DFT results

[r2SCAN+D4] C15 Au2Bi: formation energy per atom = 0.01 eV atom⁻¹